| compound | space group | functional | E_mix (ref. HfFe5 and HfNi5, both F-43m) [meV/atom] | isotropic Poisson ratio (VRH) | longitudinal sound velocity vl (polycrystalline) [km/s] | aggregate shear-wave velocity VS [km/s] | ΘD (elastic) [K] |
|---|---|---|---|---|---|---|---|
| rhombohedral HfFeNi4 intermetallic | R3m, rhombohedral | PBEsol | 29.23 | 0.307 | 5.508 | 2.907 | 421.0 |